YbIBr (P3m1) by r2SCAN+rVV10 -> net spin moment 0.0 μ_B/atom
ordered K0.2Li0.8Br (Cc) by DFT (r2SCAN) -> net spin moment 0.0 μ_B/atom
CuZnGaS3 (C2221) by DFT (r2SCAN) -> net spin moment 0.0 μ_B/atom
PbSiO3 (Pnma) by DFT (r2SCAN) -> net spin moment 0.0 μ_B/atom